compound & symmetry & method & magnetic moment [μB per atom] \\
\hline
Ge$_2$TeI$_2$ & R$\bar{3}$m & r2SCAN+rVV10 & 0.0 \\
Nb$_2$Mo$_2$O$_{11}$ & C2/m & r2SCAN+D4 & 0.0 \\
Lu$_2$MgCd$_3$ & Pmm2 & r2SCAN+rVV10 & 0.0 \\
SrAg$_3$Bi$_2$ & P$\bar{3}$m1 & r2SCAN meta-GGA & 0.0 \\
Cs2NaBiCl6 & P-3m1 & r2SCAN+rVV10 & 0.0 \\
NaBa$_2$TlPo$_4$ & I$\bar{4}$2m & r2SCAN+rVV10 & 0.0 \\
ZrNb$_6$ & R$\bar{3}$m & r2SCAN meta-GGA & 0.0 \\
TaSCl$_2$ & C2/m & r2SCAN+rVV10 & 0.0 \\
cesium tetraiodogallate (CsGaI$_4$) & I4$_1$/a & r2SCAN+rVV10 & 0.0 \\
BaTaNbO6 & Pmc21 & r2SCAN meta-GGA & 0.0 \\
lead hydroxide chloride (Pb(OH)Cl) & P6$_3$mc & r2SCAN meta-GGA & 0.0 \\
Sr2Rh3Ir2B4 & Fmmm & DFT (PBEsol) & 0.0 \\